Calculated properties

| Crystal | Symmetry | Case | Functional | Remark | Result |
|---|---|---|---|---|---|
| Co(iPr-dad)2 adsorbed on Si-terminated CoSi2(111) precovered with 0.7 iPr-dad per nm² | - | 1.49 nm² cell, iPr-dad: 1,4-diisopropyl-1,4-diazabutadiene | rev-vdW-DF2 | - | longest C–C bond in the adsorbed species 1.53 Å; d_max(Co-N) within the adsorbate 1.90 Å; d_max(C-N) within the adsorbate 1.47 Å |
| AlV2C | P6_3/mmc, No. 194 | antimony replacing carbon | DFT-r2SCAN | not checked against measurements | heat of solution of antimony (references: bulk Sb, diamond-phase carbon) 8.76 eV |
| zinc-blende InP | - | boron replacing phosphorus, uncharged, 2 unpaired e⁻ | DFT-PBEsol | rough, as its electronic state depends on the k-points; sensitive to a small gap between the defect's levels | stretching force constant between boron and each of its 3 nearest indium atoms 5.5 eV/Å²; B–In stretching force constant for the 4th nearest In atom 5.8 eV/Å² |
| interstitial Cu at the Σ3 (112)[1-10] symmetric tilt grain boundary in rock-salt TiN | - | one solute atom per 0.88 nm² | DFT-r2SCAN | not checked against measurements | change in ideal work of separation per segregant atom, Rice-Wang thermodynamic model, segregant at its most favourable site on either fracture surface (negative if embrittling) -1.00 eV; W_sep(segregated) − W_sep(clean), solute at the lowest-energy site on either fracture surface -0.18 J/m²; energy to transfer the solute from an interstitial site in bulk TiN to its most stable site on either fracture surface -6.89 eV |
| AlSb | F-43m | C on Al's site, charge -1, no free-carrier scattering, 1e20 defects/cm³ | r²SCAN + T-matrix and Boltzmann transport | this method missed its lab check on dopants that give free carriers; the defect's scattering is probably a little low | LTC at room temperature with a 20 nm boundary MFP 5.07 W m-1 K-1; LTC at room temperature with a 100 nm boundary MFP 11.5 W m-1 K-1; LTC at room temperature with a 1000 nm boundary MFP 21.4 W m-1 K-1 |
| the gas-phase dissociative ionization e⁻ + Ti(NMe2)3(O2CH) → Ti(NMe2)3⁺ + O2CH + 2 e⁻ | - | - | PBE0-D3(BJ)//ωB97X-D3(BJ) | not checked against measurements | E_th (thermochemical, 0 K) 10.39 eV |
| dissociation step *Al(CH3)2Cl → *Al(CH3)Cl + *CH3 on the (110) facet of RuAl terminated by both Al and Ru | - | - | optB88-vdW//rev-vdW-DF2 | this method puts whole depositions too far uphill | reaction energy relative to isolated adsorbed species, without coadsorbate interactions -0.12 eV |
| wurtzite GaN | - | germanium replacing gallium adjacent to manganese replacing gallium, spin magnetic moments of 4 and 5 μB in charge states +1 and 0, respectively | DFT-r2SCAN | such values missed their lab check | relaxation energy in charge state +1, from the equilibrium geometry of charge state 0 0.57 eV; Huang-Rhys parameter for charge state +1, from the relaxed geometry of charge state 0 10; ħΩ (charge +1, +1/0 configuration coordinate) 50 meV; relaxation energy in charge state 0, from the equilibrium geometry of charge state +1 0.63 eV; Huang-Rhys parameter for charge state 0, from the relaxed geometry of charge state +1 11; ħΩ (charge 0, +1/0 configuration coordinate) 50 meV |
| zinc-blende SiGe | F-43m | Zn on Si's site, an ordered alloy, charge -1, spin 1/2, about Cs symmetry, nucleus: Si with 4 Ge at 2.40 to 2.41 Å, 6.08 Å from the atom with the most spin | DFT-HSE06 | probably depends on the cell's size; the isotropic part lacks core polarization | ²⁹Si HFC A_xx (principal value of smallest magnitude) -4.08 MHz; ²⁹Si A-tensor principal component of second-largest magnitude -4.22 MHz; ²⁹Si principal hyperfine coupling constant of largest magnitude -15.2 MHz |
| gaseous Se(NHMe)2 | - | name: bis(methylamido)selenium | binary-encounter-Bethe (BEB) theory on G0W0 levels//ωB97X-D3(BJ) | not checked against measurements | electron-impact total ionization cross section (TICS) at 10 eV 0.431 Å²; electron-impact total ionization cross section (TICS) at 12 eV 1.38 Å²; electron-impact total ionization cross section (TICS) at 15 eV 3.05 Å²; electron-impact total ionization cross section (TICS) at 20 eV 6.48 Å²; electron-impact total ionization cross section (TICS) at 30 eV 11.3 Å²; electron-impact total ionization cross section (TICS) at 50 eV 15.1 Å² |
| a-InZnO (In:Zn = 1:3) | - | O atom (of a hydroxyl; neighbours Zn at 1.94 Å (which has 4 O), In at 2.07 Å (6 O); H at 1.001 Å; 1.0 Å from the defect) at interstitial H (charge +1; as a hydroxyl; nearest metals Zn at 2.4 Å, Zn at 2.5 Å, In at 2.6 Å, In at 2.9 Å and Zn at 2.9 Å) | LAK with a full core hole on r²SCAN geometries | such values missed their lab check; a learned potential made the glass; includes a lasting rearrangement of the glass | O K-edge onset energy relative to that of the same atom in the defect-free cell 1.98 eV; O K-edge absorption centroid shift relative to the same atom without the defect 1.05 eV |
| gas-phase dissociative ionization e⁻ + PMe2(NEtMe) → PMe(NEtMe) + CH3⁺ + 2 e⁻ | - | - | PBE0-D3(BJ)//ωB97X-D3(BJ) | not checked against measurements | E_th (thermochemical, 0 K) 12.85 eV |
| polar orthorhombic (Pca21) Hf0.5Zr0.5O2 with Ce on 6.25% of the cation sites | - | clamped to the polar phase's (001) plane at +3% biaxial strain, in its own lowest orientation, one quasi-random Hf15Zr15Ce2O64 cell | r²SCAN+rVV10 | - | mean net Bader charge of Ce 2.42 e; mean net Bader charge of Hf 2.73 e; mean net Bader charge of Zr 2.69 e; mean net Bader charge of O -1.35 e |
| tetragonal rutile SnO2 | - | nitrogen replacing oxygen adjacent to nitrogen replacing oxygen, charge +2, spin 1, about C1 symmetry, nucleus: Sn with 4 O at 1.94 to 2.08 Å and 2 N at 2.12 to 2.41 Å, 2.12 Å from the atom with the most spin | PBEsol on HSE06 geometries | the isotropic part lacks core polarization | Fermi contact term of the ¹¹⁹Sn hyperfine interaction -288 MHz; anisotropic part (A∥ − a)/2 of the ¹¹⁹Sn hyperfine interaction -25.0 MHz |
| MgO | Fm-3m, No. 225 | lithium replacing magnesium adjacent to nitrogen replacing oxygen, charge +3, spin 1/2, about Cs symmetry, nucleus: Li with 3 O at 1.84 to 1.85 Å, 1 N at 1.86 Å and 3 Mg at 2.45 Å, part of the defect, 1.86 Å from the atom with the most spin | PBEsol on HSE06 geometries | - | ⁷Li Fermi contact coupling A_iso 24.5 MHz; dipolar HFCC A_dip of ⁷Li (A∥ = A_iso + 2A_dip) 4.69 MHz; C_Q(⁷Li) -0.32 MHz; spin density integrated over the atom's Voronoi cell 0.032 electrons |
| H3PO4-assisted hydrolysis of the Si–Ge bond in the SiGe cluster model SiH2(OH)-GeH3 in aqueous solution | - | 3 additional explicit water molecules, 1 M etchant, associative pathway, not the lowest path found | LC-ωPBE-D3(BJ)/SMD//B3LYP-D4 | this method missed its lab check; ωB97M-V's barriers for Ge and SiGe are far above those from measured etch rates | Gibbs energy of activation at 25 °C taken as the largest increase from the reactants or any preceding minimum 118.9 kJ/mol |